Calculated properties

Within r2SCAN+rVV10, the reaction Hf(NEtMe)4 → Hf(NEtMe)3* + NEtMe* (Hf(NEtMe)4 = tetrakis(ethylmethylamido)hafnium) at a full inhibitor layer of ethanol (bound by EtOH → C2H5O* + ½ H2; 5.7 per nm²) on clean Ru(0001) (1.57 nm² supercell) (remark: not checked against measurements; an unconfirmed saddle; the inhibitors move aside, over an unknown barrier) is found to have a ΔE‡ relative to the separated reactants of 1.49 eV, an activation energy from the adsorbed state of 2.20 eV and a change in transition-state energy on inhibition, inhibited minus uninhibited, most favourable site on each surface of 4.58 eV.
Within r2SCAN meta-GGA, In2O3 (Ia-3) with F on 4.17% of the O sites (1.9×10²¹ cm⁻³) (periodic array of neutral dopants, at the undoped r2SCAN lattice) (remark: not checked against measurements) is found to have a shift of the Fermi level relative to the conduction band edge due to spin-orbit coupling (rigid-band undoped host, same electron count) of -0.002 eV.
A zinc atom occupying an aluminum lattice site (Zn<sub>Al</sub>) in zinc-blende aluminum phosphide (in the q = -1 charge state) was studied in HSE06 hybrid DFT, where its onsite force constant Φ<sub>ii</sub> of the zinc atom along any direction equals 7.2 eV/Å².
The reaction Si2H6(g) → SiH3* + SiH3* (dissociative adsorption; SiH3 goes to the Si atom and SiH3 to the Ge atom) at the two atoms of one dimer (bare Si and bare Ge) on otherwise hydrogen-terminated Si(001) 2x1 surface (2.36 nm² surface cell) was studied in r2SCAN+rVV10, where its zero-point correction to E<sub>a</sub> from the adsorbed state equals 0.01 eV, its zero-point correction to E<sub>TS</sub>, with the separated reactants as the zero of energy equals 0.04 eV, its change in the pre-reaction adsorption energy on including ZPE equals 0.03 eV and its zero-point energy correction to the reaction energy from the separated reactants to the product equals 0.04 eV.
Within harmonic transition-state theory on optB88-vdW//rev-vdW-DF2, the loss of one Br atom from adsorbed Al(CH<sub>3</sub>)<sub>2</sub>Br to the Mo(110) surface, leaving Al(CH<sub>3</sub>)<sub>2</sub>* and Br* (remark: the same calculation in rev-vdW-DF2 missed its lab check on barriers; an earlier saddle may be higher; a reactant or product has no intact minimum) is found to have a log10(k<sub>rev</sub>/s⁻¹) at 300 °C, per site at unit coverages of 10.3.
An O atom (neighbours Ga at 1.78 Å (which has 4 O), Ga at 1.83 Å (4 O), Zn at 2.00 Å (4 O)) in non-crystalline Ga-Zn oxide of metal composition Ga:Zn = 1:5 (defect-free, melt-quenched sample 1) was studied in r2SCAN meta-GGA (remark: not checked against measurements; a learned potential made the glass), where its O 1s BE shift (initial state only) vs. mean O BE of the defect-free film equals 0.18 eV.
gaseous AlCl(NHMe) (name: chloro(methylamido)aluminium) was studied in ωB97M-V//ωB97X-D3(BJ), where its Al 3s character of the orbital vacated on vertical ionization equals 44 %, its Al 3p character of the orbital vacated on vertical ionization equals 28 %, its Cl 3p character of the orbital vacated on vertical ionization equals 12 %, its N 2p character of the orbital vacated on vertical ionization equals 5 %, its fraction of the vertically ionized orbital outside the occupied free-atom shells equals 6 % and its rms radius of the orbital vacated by ionization without geometry relaxation equals 1.8 angstrom.
A surface Ga atom (bonded to 3 O, and to O of the adsorbate; 1.1 Å below the adsorbate-free surface's top heavy atom) beside the adsorbed product of the step O-GaEt2* + H2O → O-GaEt(OH)* + C2H6 (earlier: GaEt3 binds at O-H and loses Et as C2H6) on amorphous InGaZnO4 with 6.9 OH per nm² (coverage 0.86 per nm²) was studied in HSE06 ΔSCF on r2SCAN+rVV10 geometries (remark: its lab check passed, but had no case like this; one small patch, and a learned potential made the glass; the surface is metastable, as it has a lower form; the product may have lower forms), where its XPS chemical shift of Ga 2p3/2 from the substrate component equals 0.85 eV.
wurtzite-structure GaN with 18.8% cation-site occupancy by hafnium and 6.25% charge-compensating metal-site vacancies (zero pressure, one Ga<sub>36</sub>Hf<sub>9</sub>N<sub>48</sub> SQS) was studied in r2SCAN meta-GGA (remark: the same calculation in r2SCAN+rVV10 missed its lab check), where its ε∞ (E ⊥ c) equals 5.67 and its electronic dielectric constant along [0001] equals 5.85.
Within r2SCAN+rVV10, the etch step (*Ge)2(*SiH)SiH + HCl(g) → (*Ge)2SiHCl + *SiH2 (HCl breaking the Si-Si dimer bond; Ge in place of two of the site's Si neighbours) on Si(100)(2×1)-H, one H atop each dimer atom (1.18 nm² surface cell) (remark: not checked against measurements) is found to have a pre-reaction adsorption energy, negative for a bound state of -0.14 eV and a reaction energy relative to the separated reactants of -0.97 eV.
Within HSE06 hybrid DFT, the N dopant at the O site of amorphous In-Ga-O with cation ratio In:Ga = 1:1 (site: O, original bonds: O–Ga 1.85 Å, O–Ga 1.88 Å, O–Ga 2.04 Å) (remark: a learned potential made the glass; not checked against measurements, and a related check on crystals missed; a single hole may be bound too weakly; one site in one model) is found to have an E<sub>c</sub> − ε(+/0) of 0.15 eV, an E<sub>c</sub> − ε(0/-) of 0.75 eV, an ε(+/0) − E<sub>v</sub> of 2.62 eV and an ε(0/-) − E<sub>v</sub> of 2.02 eV.
hexafluoroacetylacetone (enol) adsorbed on bare Cu2O(111) (molecular adsorption, coverage 0.81 nm⁻²) was studied in ωB97M-V//r2SCAN+rVV10 (remark: not checked against measurements; at best metastable, as a reacted form is lower in r2SCAN+rVV10), where its E<sub>slab</sub>+ads − E<sub>slab</sub> − E<sub>ads</sub>,free equals -1.46 eV.